Computed values

TiGaSb (titanium gallium antimonide) (Fdd2), (100) facet, 6.7 Å thick
functional: GGA-PBE
computed band gap E_g: 0.0 eV

BiSb3SeTe5 (Cm), neutral tellurium vacancy defect (site 4 of 5), 30-site supercell
functional: r²SCAN
computed widest band gap in the vicinity of the Fermi level: 0.215 eV
computed occupied-unoccupied gap: 0.215 eV

RbAlGeO4 (P63)
functional: MACE-MPA-0 (machine-learned potential)
B_0: 58 GPa

Hf3TiO8 (hafnium titanium oxide) (C222)
functional: MACE-MPA-0 (machine-learned potential)
ΔH_mix relative to TiO2 (I41/amd) and HfO2 (I41/amd): 8.649 meV per atom

zinc-blende GaP, neutral interstitial hydrogen, 32-site supercell
functional: LDA
remark: doubtful: the moment doesn't fit the electron count, so bands are partly filled on this k-mesh
total spin magnetic moment of the cell: 0.537 μ_B
largest local spin magnetic moment μ_spin: 0.156 μ_B

TiSnSSe3 (Pm), two-dimensional (2D) nanosheet, 1-layer
functional: LDA
remark: doubtful: it includes the strain energy of another functional's geometry
formation energy: -0.7 eV atom⁻¹

PtNiGe2 (platinum nickel germanide) (Pmn21), (100) facet, 7.2 Å thick
functional: PET-MAD-S 1.6 (machine-learned potential)
γ_surf: 1.4 J/m^2

ZrSeTe (P3m1), sheet, 3 layers
functional: PW91
remark: doubtful
vacuum work function: 4.9 eV

NaCl-type MgSe, (001) facet, 13.6 Å thick
functional: LDA
remark: doubtful: it includes the strain energy of another functional's geometry
γ_surf: 0.5 J/m^2

Pb3SSe2 (Immm), (010) surface, 12.1 Å film
functional: r²SCAN
mean NN distance: 2.808 Å
distance between the top and bottom atomic planes of the slab: 9.175 Å
smallest interatomic separation: 2.714 Å

intermetallic Ag2CuSn (Pmn21), (100) facet, 9.5 Å thick
functional: GGA-PBE
γ_surf: 0.6 J/m^2

Zr3TaC4 (zirconium tantalum carbide) (R-3m), neutral interstitial hydrogen, 32-site supercell
functional: GGA-PBEsol
greatest distance moved by any host atom: 0.098 Å